Simulation summary

A slab model of the (100) surface of MgPt2In (~8 Å slab cut parallel to {110} of the tetragonal parent structure, with Cd occupying the outermost In sites) was studied in DFT-HSE06, where its DOS near E_F (about ±0.2 eV) equals 0.287 states/eV per atom.
The (110) face of BaMg3 [Fm-3m] (film thickness 5.5 Å) was studied in DFT-PBEsol (remark: doubtful), where its DOS near E_F (about ±0.2 eV) equals 0.938 states/eV per atom.
Within DFT-PBEsol, the (001) face of VPt3 [P21/m] (film thickness 8.9 Å) is found to have a DOS near E_F (about ±0.2 eV) of 0.906 states/eV per atom, a spin polarization near the Fermi level of 24.46 % and a max. atomic spin moment m_s of 0.752 μB.
The (001) face of SrAg2AlSe4 [I222] (film thickness 7.8 Å) was studied in DFT-PBEsol, where its DOS near E_F (about ±0.2 eV) equals 0.485 states/eV per atom.
Within SOGGA, a slab model of the (100) surface of MgAgCu2 (~10 Å slab cut parallel to {110} of the tetragonal parent structure, with Au occupying the outermost Ag sites) is found to have a DOS near E_F (about ±0.2 eV) of 0.388 states/eV per atom.
Within DFT-HSE06, Pd2Ga2Al [P-3m1] is found to have a DOS near E_F (about ±0.2 eV) of 0.203 states/eV per atom.
The (110) surface of VWMoRu [F-43m] (4.3 Å film) was studied in r2SCAN+SOC, where its DOS near E_F (about ±0.2 eV) equals 0.894 states/eV per atom.
Within DFT-PBEsol, Rb4NiO4 [C2/m] is found to have a DOS near E_F (about ±0.2 eV) of 0.943 states/eV per atom, a spin polarization near the Fermi level of -99.52 %, a modulus of rigidity (Hill average) of 15.01 GPa, a modulus of elasticity (Hill average) of 38.47 GPa, a max. atomic spin moment m_s of 0.900 μB and a ν (Hill average) of 0.281.
Within DFT (LDA), V4Cr5 [I4/mmm] is found to have a DOS near E_F (about ±0.2 eV) of 0.732 states/eV per atom.
Within SG4, the (010) face of Ti4CuSi4 [C2/m] (film thickness 3.6 Å) is found to have a DOS near E_F (about ±0.2 eV) of 1.160 states/eV per atom.
V6Au [R-3] was studied in DFT-r2SCAN, where its DOS near E_F (about ±0.2 eV) equals 0.899 states/eV per atom.
A two-dimensional crystal of TiTe2 [P63mc] (3 layers thick) was studied in r2SCAN+D3(BJ)-ATM+SOC, where its DOS near E_F (about ±0.2 eV) equals 0.439 states/eV per atom.